m-ZrO2, substitutional osmium on the zirconium site, charge -3, spin 1/2, about C1 symmetry, nucleus: Zr with 7 O at 2.06 to 2.22 Å, 3.55 Å from the atom with the most spin by hybrid DFT (HSE06) (remark: this charge is never the stable one) → integrated spin magnetization in the atom's Voronoi volume 0.003 electrons, s-projected spin magnetization within the atom's PAW sphere 0.001 electrons, N_d↑ − N_d↓ in the atom's PAW sphere 0.002 electrons
the reaction SiBr* + H* → HBr* + Si* on Mo/Si-terminated tetragonal MoSi2(110) by harmonic transition-state theory on RPBE//rev-vdW-DF2 (remark: the path's real top is probably higher; only an estimate, as no saddle converged) → base-10 logarithm of the per-site forward rate constant in s⁻¹ at 200 °C and unit coverages 0.6, base-10 logarithm of the per-site forward rate constant in s⁻¹ at 300 °C and unit coverages 2.7, base-10 logarithm of the per-site forward rate constant in s⁻¹ at 400 °C and unit coverages 4.1, log10 of the site-normalized backward rate constant in s⁻¹ at unit coverages, 300 °C 9.5
coherent, periodic (001) multilayer of perovskite-phase SrZrO3 and BaZrO3, 1 and 1 cation planes in turn, stress-free, space group P21/m, pseudocubic axes a ≤ b by PBEsol on r²SCAN+rVV10 geometries (remark: not checked against measurements; its symmetry isn't settled) → average BEC of Zr along a 6.04 e, average Born effective charge of Zr along the b axis 6.02 e, average c-axis Born charge of zirconium 5.99 e, average BEC of O along a -2.86 e, average Born effective charge of O along the b axis -2.91 e, average c-axis Born charge of oxygen -2.87 e
α-Al2O3 [R-3c], C on O's site next to Ga on Al's site, in its lowest form at each charge by DD-r²SCAN (remark: not checked against measurements) → lowest of the three principal elastic dipole components, charge -2, Fermi level pinned to the VBM (positive = lattice dilation) 12.4 eV, middle of the three eigenvalues of the elastic dipole P, charge state q = -2, Fermi level pinned at the VBM, P > 0 for expansion 30.3 eV, most positive principal value of the elastic dipole tensor for charge state -2, Fermi level pinned at the VBM (positive for an expansive defect) 33.6 eV
amorphous In-Ga-Zn oxide (In:Ga:Zn = 1:4:1), O atom (of those within 4 Å) whose 1s level changes most at an O vacancy (charge +2) by LAK with a full core hole on r²SCAN geometries (remark: such values missed their lab check; a learned potential made the glass; most sites include a lasting rearrangement of the glass) → ΔE_onset at the O K absorption edge (same atom, with defect minus without), mean over the 4 sites with 2 Ga + 1 Zn coordination -0.55 eV, ΔE_onset(O K-edge), defect minus pristine at the same atom, mean of 11 sites bonded to 3 Ga 0.01 eV, ΔE_onset at the O K absorption edge (same atom, with defect minus without), mean over the 3 sites with 1 Ga + 2 Zn coordination -0.24 eV, ΔE_onset at the O K absorption edge (same atom, with defect minus without), mean over the 3 sites with 2 In + 2 Ga coordination -0.53 eV, ΔE_onset at the O K absorption edge (same atom, with defect minus without), mean over the 5 sites with 1 In + 2 Ga coordination -0.30 eV, O K-edge NEXAFS onset shift from the defect-free reference at the same atom, averaged over 3 sites with 1 In, 1 Ga and 1 Zn nearest neighbors -0.22 eV
amorphous In-Ga-Zn oxide (In:Ga:Zn = 2:3:1), O atom (bonded to 3 Ga; 3.49 Å from the defect) at an O vacancy holding one H (charge -1; as H on metal; the missing O was bonded to 1 In, 2 Ga and 1 Zn; nearest metals In at 1.6 Å, Ga at 2.0 Å, Ga at 2.1 Å, Zn at 2.7 Å and Ga at 3.5 Å) by DFT (r2SCAN) (remark: not checked against measurements; a learned potential made the glass; it may ionize in a larger cell; metals trap two of the electrons, and in HSE06 such forms are almost never as stable as charge +1; without the cell's charged background, about 0.2 eV higher per unit of positive charge; with the core hole its sign may differ) → initial-state O 1s core-level binding energy shift relative to the O average in the defect-free film -0.06 eV, O 1s binding energy shift in the initial-state approximation, relative to the same atom without the defect -0.04 eV
α-quartz SiO2, defect pair of substitutional carbon on the oxygen site and substitutional sulfur on the oxygen site, in its lowest form at each charge by hybrid DFT (HSE06) (remark: the supercell may bias an open shell's anisotropy; not checked against measurements) → linear strain dependence of the formation energy under in-plane biaxial tension on (001), defect charge +1, Fermi level pinned at the valence band edge 39 meV/%, strain derivative of the defect formation energy for uniaxial stress along [100] (tensile strain positive), charge state +1, E_F at the VBM, minimum over defect orientations -28 meV/%, strain coefficient of the formation energy (tension positive) for uniaxial loading along [100] with free lateral relaxation, most positive over orientations, charge +1, Fermi level at E_V 47 meV/%
gaseous Co(CO)(NO)(NMe3), name: carbonyl(nitrosyl)(trimethylamine)cobalt by ωB97M-V//ωB97X-D3(BJ) (remark: not checked against measurements; spin-contaminated) → vertical ionization potential 6.61 eV, adiabatic IP 6.31 eV, adiabatic EA 0.42 eV, E(neutral) − E(anion) at the anion's equilibrium geometry 0.80 eV